DFT results

Within DFT (PBEsol), Cd2O6SrW (space group #12) is found to have a static permittivity of 63.
Within PET-OMat-S (machine-learned potential), AsGaN2Sb2 (space group #156) (on the lattice of In2GaN2As) is found to have a lowest optical phonon at the zone centre (negative if imaginary) of 29.54 cm⁻¹.
B2PSb (space group #160) was studied in MACE-MPA-0 (machine-learned potential), where its lowest optical phonon at the zone centre (negative if imaginary) equals 75.36 cm⁻¹.
Within HSE03, MgNiCuSn (space group F-43m) is found to have a density of states within about 0.2 eV of the Fermi level of 0.233 states/eV per atom, a mean Fermi velocity of 11.35 10⁵ m/s, a shear modulus (Hill average) of 44.10 GPa, a Young's modulus (Hill average) of 115.9 GPa, an elastic constant C11 of 130.6 GPa and an elastic constant C12 of 90.23 GPa.
Within DFT (r2SCAN), CsVBr6 (space group C2/m) is found to have an energy of formation of -1.2 eV per atom.
O4Pd3 (space group #65) was studied in GAM, where its density of states within about 0.4 eV of the Fermi level equals 0.522 states/eV per atom.
Within hybrid DFT (HSE06), GeLaPRu2 (space group #107) is found to have a volume of 18 Å³ per atom.
Ba2AlNbO6 (space group Fm-3m) was studied in DFT-LDA (remark: doubtful: it includes the strain energy of another functional's geometry), where its energy of formation equals -3.4 eV per atom.